Task: estimate the r2SCAN result for SrNi2Ga5 (Immm).
Answer: elastic shear modulus 51.6 GPa, tensile modulus 127 GPa, Poisson's ratio 0.23, calculated density 6.70 g cm⁻³, bulk modulus B 78.6 GPa and universal elastic anisotropy (AU) 0.18

Task: estimate the r2SCAN result for monoclinic Bi2InTi8 (C2/m).
Answer: elastic shear modulus 47.3 GPa, tensile modulus 122 GPa, Poisson's ratio 0.29, calculated density 7.26 g cm⁻³, bulk modulus B 98.1 GPa and universal elastic anisotropy (AU) 1.6

Q: What does r2SCAN give for rhombohedral Hf3Rh4Y (R-3m)?
A: The elastic shear modulus is 48.2 GPa, the tensile modulus is 128 GPa, the Poisson's ratio is 0.33, the calculated density is 11.6 g cm⁻³, the bulk modulus B is 112 GPa and the universal elastic anisotropy (AU) is 0.69.

Q: What does r2SCAN give for orthorhombic Ir2PtTi3 (Cmmm)?
A: The elastic shear modulus is 89.4 GPa, the tensile modulus is 238 GPa, the Poisson's ratio is 0.33, the calculated density is 13.3 g cm⁻³, the bulk modulus B is 233 GPa and the universal elastic anisotropy (AU) is 0.25.

Task: estimate the r2SCAN result for rhombohedral AgAl4Ge2Y (R-3m).
Answer: elastic shear modulus 50.8 GPa, tensile modulus 127 GPa, Poisson's ratio 0.25, calculated density 4.71 g cm⁻³, bulk modulus B 85.2 GPa and universal elastic anisotropy (AU) 0.28

Task: estimate the r2SCAN result for tetragonal AlIrO4 (I41md).
Answer: elastic shear modulus 129 GPa, tensile modulus 330 GPa, Poisson's ratio 0.28, calculated density 8.05 g cm⁻³, bulk modulus B 250 GPa and universal elastic anisotropy (AU) 1.3

Task: estimate the r2SCAN+U result for andradite (Ca3Fe2O12Si3).
Answer: elastic shear modulus 87.8 GPa, tensile modulus 222 GPa, Poisson's ratio 0.26, calculated density 3.84 g cm⁻³, bulk modulus B 155 GPa and universal elastic anisotropy (AU) 0.03
When it is measured, the shear modulus is 90 GPa (andradite garnet), the density is 3.86 g/cm³ (garnet, 298 K, X-ray diffraction) and the bulk modulus is 159 GPa (andradite (garnet), single crystal, single-crystal X-ray diffraction).

Q: What does r2SCAN give for orthorhombic LaZr2 (Cmcm)?
A: The elastic shear modulus is 24.4 GPa, the tensile modulus is 64.1 GPa, the Poisson's ratio is 0.31, the calculated density is 6.42 g cm⁻³, the bulk modulus B is 55.9 GPa and the universal elastic anisotropy (AU) is 1.5.